DFT results

compound, space group, case, functional, remark, E_form [eV]
AgCuSnTe₃, P2₁/m, "neutral point defect Te_Ag, 24-atom supercell, referenced to the pure elements", r2SCAN meta-GGA, "doubtful: the cells may differ in a second way, such as a distortion that only some of them made, so their differences needn't come from the stated change", 0.48
TiCoAl₂, P4/mmm, "neutral point defect V_Co, 32-atom supercell, referenced to the pure elements", HSE06 hybrid DFT, doubtful: it includes the strain energy of another functional's geometry, 0.73
Sr₂OsH₆, Fm3̄m, "neutral point defect V_Os, 72-atom supercell, referenced to the pure elements", HSE06 hybrid DFT, doubtful: it includes the strain energy of another functional's geometry, 7.79
Ti3Co2Pd2As4, Pm, "neutral As vacancy (next to 3 Co, 1 Pd and 4 Ti), 33-atom cell, from the pure elements", DFT (PBEsol), -, 3.94
Co3Cu2, Cm, "neutral N interstitial, 30-atom cell, Cu-rich", PET-OMat-S (machine-learned potential), -, 0.16
Zr₃Pd₄Sb₄, P1, "neutral point defect V_Zr (11-fold site), 33-atom supercell, referenced to the pure elements", r2SCAN meta-GGA, -, 2.94
SrNi₃Si₂, P6₃/mmc, "neutral point defect Bᵢ, 36-atom supercell, referenced to the pure elements", r2SCAN+rVV10, doubtful, 1.65
Nb₃Rh, Fm3̄m, "neutral point defect Nb_Rh, supercell size: 32 atoms, chemical potential limit: Nb-rich", HSE06 hybrid DFT, doubtful: it includes the strain energy of another functional's geometry, -0.61
ordered MgSn₀.₅Si₀.₅N₂, P2₁, "neutral point defect V_N (site 1 of 4), 32-atom supercell, referenced to the pure elements", r2SCAN meta-GGA, -, 2.44
Tl5Te2Br, I4/mcm, "neutral Tl vacancy (6-fold site), 32-atom cell, from the pure elements", SCAN+rVV10, doubtful: it includes the strain energy of another functional's geometry, 1.17
VCoPt₁₄, P4/mmm, "neutral point defect Bᵢ, 32-atom supercell, referenced to the pure elements", r2SCAN meta-GGA, -, -0.15
Sc₂Ti₂Sn₂O, I4/mmm, "neutral point defect V_O, 35-atom supercell, referenced to the pure elements", HSE06 hybrid DFT, doubtful: it includes the strain energy of another functional's geometry, 5.03